{"formula": "non-crystalline In–Ga–Zn oxide with [In]:[Ga]:[Zn] = 3:2:1", "case": "O atom (bonded to 3 In and 1 Ga; 3.33 Å from the defect) at interstitial H (charge -1; as a hydroxyl; nearest metals Ga at 2.4 Å, In at 2.8 Å, Zn at 2.9 Å, Zn at 3.0 Å and Ga at 3.6 Å)", "xc": "LAK on r2SCAN geometries", "remark": "such values missed their lab check; a learned potential made the glass; it may ionize in a larger cell; metals trap two of the electrons, and in HSE06 such forms are almost never as stable as charge +1; includes a lasting rearrangement of the glass", "nuclear quadrupole coupling constant C_Q of ¹⁷O [MHz]": 3.41}
{"formula": "reaction Al(acac)(CH3)* → Al(acac)* + CH3* on Al/Cu-terminated θ-CuAl2(101)", "case": "acac: acetylacetonate", "xc": "harmonic transition-state theory on optB88-vdW//rev-vdW-DF2", "remark": "the same calculation in rev-vdW-DF2 missed its lab check on barriers", "log10 of the forward rate constant in s⁻¹ at 200 °C": 2.5, "log10 of the forward rate constant in s⁻¹ at 300 °C": 4.3, "log10 of the forward rate constant in s⁻¹ at 400 °C": 5.6, "lg(k_rev/s⁻¹) at 300 °C, site-normalised, unit coverages": 10.8}
{"formula": "Al(CH3CH(CH2)CH3)2I adsorbed on Al/Cu-terminated η2-CuAl(001) (axes b < c < a)", "xc": "RPBE//rev-vdW-DF2", "remark": "the same calculation in rev-vdW-DF2 missed its lab check", "E_ads (negative if bound) [eV]": -0.40, "ΔEf [Al(s), CH4(g), HI(g), H2(g) reference] [eV]": 4.94}
{"formula": "non-crystalline In–Ga–Zn oxide with [In]:[Ga]:[Zn] = 10:1:1", "case": "In atom (bonded to 6 O at 2.13 to 2.27 Å), no defects, quench #6", "xc": "r²SCAN", "remark": "such values missed their lab check, which had only other elements; a learned potential made the glass", "¹¹⁵In NMR quadrupolar coupling parameter C_Q [MHz]": -129, "quadrupolar asymmetry": 0.84}
{"formula": "monoclinic HfO2", "sg": "P21/c", "case": "La on Hf's site next to S on O's site, charge 0, spin 1/2, on the O site with 3 Hf at a mean 2.08 Å, about C1 symmetry, nucleus: O with 3 Hf at 2.06 to 2.24 Å and 1 S at 2.32 Å, 2.32 Å from the atom with the most spin", "xc": "DD-PBE0 on HSE06 geometries", "remark": "this charge is never the stable one", "¹⁷O isotropic hyperfine coupling constant [MHz]": -56.2, "electron–nuclear dipolar coupling constant T for ¹⁷O (A∥ = A_iso + 2T) [MHz]": -49.4, "¹⁷O nuclear quadrupole coupling e²Qq/h [MHz]": -3.42, "spin density integrated over the atom's Voronoi cell [electrons]": 0.294}
{"formula": "non-crystalline In–Ga–Zn oxide with [In]:[Ga]:[Zn] = 1:2:1", "case": "Ga atom (bonded to 4 O; 3.17 Å from the defect) at an O vacancy holding one H (charge -1; as H on metal; the missing O was bonded to 1 In, 1 Ga and 1 Zn; nearest metals Ga at 1.8 Å, Zn at 2.1 Å, In at 2.6 Å, Zn at 3.0 Å and Ga at 3.2 Å)", "xc": "LAK on r2SCAN geometries", "remark": "such values missed their lab check; a learned potential made the glass; it may ionize in a larger cell; metals trap two of the electrons, and in HSE06 such forms are almost never as stable as charge +1", "⁷¹Ga QCC (C_Q) [MHz]": -12.6}
{"formula": "amorphous In-Ga oxide (In:Ga = 2:1)", "case": "Ga atom (bonded to 4 O; 3.87 Å from the defect) at an O vacancy (charge +2; the missing O was bonded to 4 In; nearest metals In at 2.3 Å, In at 2.3 Å, In at 2.5 Å, In at 2.7 Å and Ga at 3.8 Å)", "xc": "r²SCAN", "remark": "not checked against measurements; a learned potential made the glass; without the cell's charged background, about 0.2 eV higher per unit of positive charge; with the core hole its sign may differ", "Ga 1s binding energy shift in the initial-state approximation, relative to the Ga mean in the pristine film [eV]": 0.39, "initial-state Ga 1s core-level binding energy shift relative to the same atom in the defect-free structure [eV]": 0.27}
{"formula": "α-aluminum oxide", "case": "Mg_Al-Zn_Al pair, most stable configuration of each charge state", "xc": "r²SCAN", "remark": "not checked against measurements", "relaxation volume in charge state 0 [Å³]": 8.1}
{"formula": "the reaction HfCpCl* → HfCl* + (Cp)* on Si-terminated HfSi(210) (axes b < c < a)", "xc": "rev-vdW-DF2", "remark": "this method puts whole depositions too far uphill", "reaction energy for separately adsorbed reactants and products [eV]": 1.46}
{"formula": "wurtzite GaN", "sg": "P63mc", "case": "Li on Ga's site next to O on N's site, net spin 2 μB at charge +1 and 1 μB at charge 0", "xc": "HISS", "mass-weighted lattice relaxation ΔQ between the +1 and 0 charge states [amu^½ Å]": 2.01, "maximum ionic displacement between the +1 and 0 charge states [Å]": 0.28}
{"formula": "splitting of surface-bound SiH3CH3 into adsorbed SiH2CH3 and one hydrogen adatom on the silicon-terminated (112) face of tetragonal MoSi2 precovered with 8.1 chlorine atoms per square nanometer", "case": "periodic surface cell of 1.24 square nanometres", "xc": "rev-vdW-DF2", "remark": "this method missed its lab check on clean surfaces' barriers; the surface itself rearranges; the layer has a lower arrangement that the search missed; the layer rearranges into a higher form than its reference, and a lower one may exist; may include a further rebuilding of the surface", "forward activation barrier from the adsorbed reactant [eV]": 1.68}
{"formula": "gaseous TaO(OH)", "case": "name: hydroxooxotantalum", "xc": "G0W0@ωB97X-D3(BJ)//ωB97X-D3(BJ)", "remark": "not checked against measurements; spin-contaminated", "binding energy of occupied level 7, counted from the highest, with levels of like energy grouped [eV]": 18.1, "binding energy of occupied level 8, counted from the highest, with levels of like energy grouped [eV]": 27.5, "binding energy of occupied level 9, counted from the highest, with levels of like energy grouped [eV]": 31.4}
{"formula": "near-interface carbon interstitial in SiO2/4H-SiC(1-100)", "case": "1.0 Å from interface 2 in the amorphous SiO2 layer, with 1 C and 3 Si nearest neighbors at charge +2 versus 1 C and 2 Si at charge -2", "xc": "HISS", "remark": "one site in one model; includes a wider rearrangement of the stack; the defect moves or rebonds away from this site; not converged with the cell's size; its depth differs with its charge; the same calculation in HSE06 missed its lab check", "U_eff (q = +1) [eV]": -0.14, "U_eff (q = -1) [eV]": -0.17}
{"formula": "N(CH3)2 adsorbate on the Al/Ru-terminated RuAl(110) facet", "xc": "r2SCAN+rVV10//rev-vdW-DF2", "remark": "the same calculation in rev-vdW-DF2 missed its lab check; the slab's lower magnetic state isn't used", "ΔE_form with CH4, NH3 and H2 gases as the energy reference [eV]": 1.42}
{"formula": "α-cristobalite SiO2(101) surface with 4.9 single silanol groups per nm²", "case": "band of the Zn-O stretch of OH bonded to Zn (mixed with the Zn-O stretch of O bonded to Si and Zn; one mode per cell) at the reacting site before the step Zn-O-H* + HfCl4 → Zn-O-HfCl3* + HCl (earlier: ZnMe2 binds at O-H and loses Me as CH4, then H2O replaces the grafted group's Me with OH, releasing CH4), slab model with a cell area of 1.6 nm²", "xc": "rev-vdW-DF2", "remark": "such values missed their lab check in r2SCAN+rVV10; less sure, as it couples to atoms that were held", "harmonic frequency ω [cm-1]": 649}
{"formula": "a-Ga-Zn-O (cation ratio Ga:Zn = 1:1)", "case": "Ga atom (bonded to 5 O; to 4 O without the defect; 2.39 Å from the defect) at an O vacancy (charge +2; the missing O was bonded to 1 Ga and 2 Zn; nearest metals Zn at 1.9 Å, Ga at 2.4 Å, Zn at 2.4 Å, Ga at 2.7 Å and Zn at 2.8 Å)", "xc": "HSE06 on r2SCAN geometries", "remark": "such values missed their lab check; a learned potential made the glass", "⁷¹Ga QCC (C_Q) [MHz]": -25.2}
{"formula": "amorphous GeSe", "case": "reaction Ge-Ge + H2S → Ge-SH + H-Ge of one molecule with one Ge-Ge bond, at one 2.59 Å bond picked for a low transition state, with the attacked Ge bonded to 3 Se and 1 Ge, and the leaving Ge to 2 Se and 2 Ge at angles of 95°, 100° and 168° to the bond", "xc": "rev-vdW-DF2 on r2SCAN+rVV10 geometries", "remark": "the same calculation in r2SCAN+rVV10 missed its lab check on reaction energies; a learned potential made the glass; other bonds change too", "net reaction energy E_rxn (reference: molecule in vacuum and empty glass matrix, negative values favorable) [eV]": 0.53}
{"formula": "arsenic selenide", "sg": "C2/m", "case": "Pb_As, 4i lattice site, nearest-neighbour shell of 3 Se atoms, mean separation 2.47 Å", "xc": "HSE06", "remark": "this method missed its lab check", "most positive stable charge [e]": 0.00, "lowest charge state that is stable [e]": -1}
{"formula": "C", "sg": "Fd-3m", "case": "interstitial H at the 30° Shockley partial, Burgers vector 1/6⟨112⟩, line along ⟨110⟩, glide plane (111), core structure: glide set, with its core atoms paired along the line, one defect per 10.1 Å of line", "xc": "HSE06 on r2SCAN geometries", "remark": "the same calculation in r2SCAN missed its lab check in Si; the core shifts or is rebuilt, so it depends on the defects' spacing", "defect–dislocation binding energy at EF = EV + 0.07 eV, positive for attraction [eV]": 2.33, "defect–dislocation binding energy at EF = EV + 5.13 eV, positive for attraction [eV]": 3.89}
{"formula": "a-In-Ga-O (cation ratio In:Ga = 1:1)", "case": "O atom (bonded to 3 In and 1 Ga; 3.65 Å from the defect) at an O vacancy (charge 0; the missing O was bonded to 2 In and 2 Ga; nearest metals Ga at 1.3 Å, In at 1.9 Å, In at 2.2 Å, Ga at 2.6 Å and Ga at 3.6 Å)", "xc": "LAK on r2SCAN geometries", "remark": "such values missed their lab check; a learned potential made the glass", "nuclear quadrupole coupling constant C_Q of ¹⁷O [MHz]": -3.15}
{"formula": "gaseous PH2(OiPr)", "case": "name: isopropoxyphosphine", "xc": "G0W0@ωB97X-D3(BJ)//ωB97X-D3(BJ)", "binding energy of occupied level 7, counted from the highest, with levels of like energy grouped [eV]": 14.1, "binding energy of occupied level 8, counted from the highest, with levels of like energy grouped [eV]": 15.5, "binding energy of occupied level 9, counted from the highest, with levels of like energy grouped [eV]": 15.9, "binding energy of occupied level 10, counted from the highest, with levels of like energy grouped [eV]": 16.8, "binding energy of occupied level 11, counted from the highest, with levels of like energy grouped [eV]": 19.5}
{"formula": "freestanding anatase (I41/amd) TiO2 (101) slab with 6 cation layers", "case": "2 × 1 lateral supercell, no passivation, Sr_Ti ×1 and V_O ×1 per 39 Å² cell, dopants in the mid-slab layers", "xc": "PBEsol on r2SCAN+rVV10 geometries", "remark": "not checked against measurements", "solution energy (taking up rock-salt SrO and giving off rutile TiO2) [eV per Sr]": 1.276, "doping-induced change in vacuum-level offset (absolute value) [eV]": 0.38}
{"formula": "HfSiO4", "sg": "I41/amd", "case": "P on Si's site next to P on Si's site, charge +1, spin 1/2, about C1 symmetry, nucleus: O with 1 P at 1.61 Å and 2 Hf at 2.23 to 2.28 Å, 1.61 Å from the atom with the most spin", "xc": "r2SCAN on HSE06 geometries", "remark": "this charge is never the stable one", "¹⁷O nuclear quadrupole coupling e²Qq/h [MHz]": -5.77, "spin density integrated over the atom's Voronoi cell [electrons]": 0.021}
{"formula": "amorphous In-Zn oxide (In:Zn = 2:1)", "case": "O atom (bonded to 3 In and 1 Zn; to 2 In and 1 Zn without the defect; 3.54 Å from the defect) at interstitial H (charge +1; as a hydroxyl; nearest metals Zn at 2.3 Å, Zn at 2.4 Å, In at 2.7 Å, Zn at 2.9 Å and In at 2.9 Å)", "xc": "HSE06 on r2SCAN geometries", "remark": "such values missed their lab check; a learned potential made the glass", "nuclear quadrupole coupling constant C_Q of ¹⁷O [MHz]": -1.32}
{"formula": "surface reaction CH3CH2CH2N(CH3)CH3_ads → CH3CHCH2N(CH3)CH3_ads + H_ads on NiSi(010) terminated by both Ni and Si atoms (axis convention b < a < c)", "xc": "RPBE//rev-vdW-DF2", "remark": "not checked against measurements", "reaction energy for separately adsorbed reactants and products [eV]": -0.37}
{"formula": "carbon adatom on ruthenium (10-10)", "xc": "r2SCAN+rVV10", "remark": "not checked against measurements; the slab's magnetism may be an artefact", "adatom binding energy relative to the free atom (negative = bound) [eV]": -7.282}
{"formula": "reaction Ni(CH3CH(CH2)CH3)(tmeda)Cl* → Ni(tmeda)Cl* + CH3CH(CH2)CH3* on Al-terminated NiAl(100)", "case": "tmeda: tetramethylethylenediamine", "xc": "optB88-vdW//rev-vdW-DF2", "remark": "the same calculation in rev-vdW-DF2 missed its lab check; no saddle, as the path falls straight to the products; further bonds break past the saddle", "maximum energy along the proposed reaction path, relative to the adsorbed reactant [eV]": 0.22}
{"formula": "rock-salt magnesium oxide", "case": "Ga_Mg-Ga_Mg pair, most stable configuration of each charge state", "xc": "r²SCAN", "remark": "the pair may not be bound; not checked against measurements", "defect relaxation volume in charge state +2 at EF = E_VBM [Å³]": 0.7, "trace of the relaxation volume tensor for q = +2, EF at the CBM [Å³]": 20.3, "minimum dE_f/dε over defect orientations for biaxial tensile strain in the (001) plane, q = +2, EF at the VBM [meV/%]": -16, "maximum dE_f/dε over defect orientations for biaxial tensile strain in the (001) plane, q = +2, EF at the VBM [meV/%]": -7, "rate of change of the formation energy with uniaxial-stress tensile strain along [110], q = +2, Fermi energy at the valence band edge, lowest value over orientations [meV/%]": -10, "maximum strain derivative of the defect formation energy over orientations, uniaxial tension along [110], charge state +2, Fermi level at the VBM [meV/%]": -4}
{"formula": "ordered In0.5Al0.5P", "sg": "P-4m2", "case": "Pd_In", "xc": "G0W0@r2SCAN + r2SCAN relaxation energies", "remark": "less sure for a partly filled d or f shell; not converged with the cell's size; not checked against measurements", "(+/0) level relative to the valence band maximum [eV]": 0.43}
{"formula": "gas-phase conversion of HfH2(CH3O)2 to HfH3(CH3O) via protonolysis by H2 with release of CH3OH", "xc": "transition-state theory with Eckart tunneling on PW6B95-D3(BJ)//ωB97X-D3(BJ)", "remark": "the same calculation in ωB97M-V missed its lab check on rates; in ωB97M-V at 300 °C it's limited by the products' separation, so only an upper bound", "log10 rate constant (cm3 molecule-1 s-1, 100 °C, high-P limit)": -36.1, "log10 rate constant (cm3 molecule-1 s-1, 200 °C, high-P limit)": -30.1, "log10 rate constant (cm3 molecule-1 s-1, 300 °C, high-P limit)": -26.3, "log10 rate constant (cm3 molecule-1 s-1, 400 °C, high-P limit)": -23.9}
{"formula": "titanium disilicide", "sg": "Fddd", "case": "substrate-free layer, 2.98 nm thick, parallel to the (001) plane, a < b < c, 14 atomic layers thick, ordered F adlayer on the top surface at 5.1 atoms/nm²", "xc": "r²SCAN", "remark": "not checked against measurements", "E_ads per F atom (vs. ½ F2, negative = exothermic, ZPE excluded) [eV]": -4.66}
{"formula": "non-crystalline In–Ga–Zn oxide with [In]:[Ga]:[Zn] = 1:3:6", "case": "O atom (bonded to 1 In and 3 Zn; 2.70 Å from the defect) at an O vacancy (charge 0; the missing O was bonded to 1 Ga and 3 Zn; nearest metals Zn at 1.5 Å, Ga at 2.2 Å, Zn at 2.4 Å, Zn at 2.6 Å and Ga at 3.1 Å)", "xc": "HSE06 on r2SCAN geometries", "remark": "such values missed their lab check; a learned potential made the glass; it may ionize in a larger cell", "nuclear quadrupole coupling constant C_Q of ¹⁷O [MHz]": -4.65}